Computed values

At the LAK on r²SCAN geometries level, an O atom (bonded to 3 In and 1 Zn; 3.83 Å from the defect) at interstitial H (charge +1; as a hydroxyl; nearest metals Zn at 2.4 Å, Zn at 2.5 Å, Zn at 2.5 Å, In at 2.6 Å and In at 2.7 Å) in amorphous oxide with a metal composition of In:Ga:Zn = 5:1:3 (remark: such values missed their lab check; a learned potential made the glass; the structure isn't a minimum in HSE06; includes a lasting rearrangement of the glass) shows a ¹⁷O C_Q of 1.07 MHz.
At the RPBE on r²SCAN geometries level, Si diffusion by exchange with a vacancy in Ru2Al3 [I4/mmm] (starting from Si on Ru's site and a vacancy of Ru, whose lowest pair has Si moved to Al's site, rich limits set by the pure elements or spontaneous vacancies, ignoring other compounds) (remark: the same calculation in r2SCAN missed its lab check; may not be converged with the cell's size; an upper bound; diffusion in real samples may be far faster) shows an Ea for diffusion, equilibrium cv, Ru-rich of 4.19 eV and an Ea for diffusion, equilibrium cv, Al-rich of 2.50 eV.
At the r²SCAN on HSE06 geometries level, the Mg_Ga-F_i associate in wurtzite GaN [P6_3mc] (charge -1, spin 1/2, about Cs symmetry) shows a summed spin population Σρ(F) of 0.08 electrons, a summed spin population Σρ(Ga) of -0.01 electrons, a summed spin population Σρ(Mg) of 0.00 electrons and a summed spin population Σρ(N) of 0.93 electrons.
At the PBEsol on r²SCAN geometries level, magnesium impurity atoms dissolved in Zr [P6_3/mmc] (remark: the same calculation in r2SCAN missed its lab check on differences between solutes) shows an equilibrium activation enthalpy of vacancy-assisted diffusion, with its most stable site as the zero of energy of 2.82 eV.
At the DFT-LDA level, a perovskite superlattice with CaTiO3 and CaHfO3 layered parallel to the (110) plane (1 and 1 cation planes in turn, stress-free) (remark: not checked against measurements) shows an energy of formation from the perovskites, 0.5 CaTiO3 + 0.5 CaHfO3 of 89.4 meV per formula unit.
At the DFT (r2SCAN) level, a Zn atom (bonded to 4 O; 3.67 Å from the defect) at interstitial H (charge -1; as H on metal; nearest metals Zn at 1.7 Å, Zn at 1.7 Å, Zn at 2.6 Å, In at 2.6 Å and In at 3.3 Å) in amorphous In-Zn-O with In:Zn = 1:5 (remark: not checked against measurements; a learned potential made the glass; usually not the lowest form at this charge; without the cell's charged background, about 0.2 eV higher per unit of positive charge; with the core hole its sign may differ) shows an initial-state Zn 1s core-level binding energy shift relative to the Zn average in the defect-free film of -0.23 eV and an initial-state zinc 1s core-electron binding energy minus that of the same atom without the defect of 0.06 eV.
According to DFT (PBEsol), the band of the bend of OH bonded to three Rh (mixed with the antisymmetric Rh-O stretch of OH bonded to three Rh; 2 modes per cell) at the reacting site after the step H2O → OH* + H* (H2O dissociates at a bond to H) on clean (111) surface of rhodium (1.0 nm² cell) (remark: such values missed their lab check in r2SCAN+rVV10; the product may have lower forms) has an intensity-weighted centroid of the harmonic frequencies of 485 cm^-1.
According to r²SCAN+rVV10, vacancy-compensated Al-doped rocksalt Zn0.67Mg0.33O (Al on 4.17% and vacancies on 2.08% of all cation sites) (stress-free, one quasi-random Zn29Mg16Al2O48 cell) (remark: not checked against measurements) has an a-axis length of 4.223 Å.